Calculated properties

chromium(II) hydride (Fm3̄m, #225) by GGA-PBE → calculated energy band gap 0.00 eV